First-principles data

La₄CuTe₃ (space group P2/c) was studied in r2SCAN+rVV10, where its saturation magnetisation μ_0M_s equals 0.024 T and its spin polarisation at the Fermi level equals -13 %.
NbCoNiZn (space group F4̄3m) was studied in r2SCAN, where its saturation magnetisation μ_0M_s equals 0.45 T and its spin polarisation at the Fermi level equals 92 %.
Within r2SCAN, PuRu₂ (space group Fd3̄m) is found to have a saturation magnetisation μ_0M_s of 0.74 T and a spin polarisation at the Fermi level of 67 %.
CsTcP (space group P4/nmm) was studied in r2SCAN+rVV10, where its saturation magnetisation μ_0M_s equals 0.029 T and its spin polarisation at the Fermi level equals -23 %.
HfNbV₄ (space group F4̄3m) was studied in r2SCAN, where its saturation magnetisation μ_0M_s equals 0.23 T and its spin polarisation at the Fermi level equals -40 %.
Within r2SCAN, CaYIr₆B₄ (space group Pmmm) is found to have a saturation magnetisation μ_0M_s of 0.013 T and a spin polarisation at the Fermi level of 7 %.
Within r2SCAN+U+rVV10, CrGe₂Br₆ (space group C2/m) is found to have a saturation magnetisation μ_0M_s of 0.18 T.
Within r2SCAN, LiMgPdF₆ (space group P4₂nm) is found to have a saturation magnetisation μ_0M_s of 0.12 T.